TeSe (P2_12_12_1), (010)-oriented surface, film thickness 16.4 Å by r²SCAN (remark: doubtful) → density of states within about 0.2 eV of the Fermi energy 0.279 states/eV per atom
Hf6C3N2O (C2/m), (100)-oriented surface, film thickness 6.8 Å by WC → density of states within about 0.2 eV of the Fermi energy 0.221 states/eV per atom
IrRh2CoAl4 (R-3m) by r²SCAN → density of states within about 0.2 eV of the Fermi energy 0.361 states/eV per atom
Co-Au-In compound CoAuIn3 (P3m1), (11-20)-oriented surface, film thickness 4.5 Å by BEEF-vdW → density of states within about 0.2 eV of the Fermi energy 0.771 states/eV per atom
MoNi5 (P-62m), (10-10) surface, 15.1 Å film by r²SCAN → density of states within about 0.2 eV of the Fermi energy 1.138 states/eV per atom
lanthanum titanium nitride (La3Ti2N6) (I4/mmm), (101)-oriented surface, film thickness 3.9 Å by GGA-PBEsol → density of states within about 0.2 eV of the Fermi energy 0.682 states/eV per atom
Ru-Co-Ga compound RuCoGa2 (Fm-3m), (110)-oriented surface, film thickness 10.3 Å by LDA → density of states within about 0.2 eV of the Fermi energy 0.923 states/eV per atom
LaIrSbO (P4/nmm), (100)-oriented surface, film thickness 8.4 Å by r²SCAN → density of states within about 0.2 eV of the Fermi energy 0.215 states/eV per atom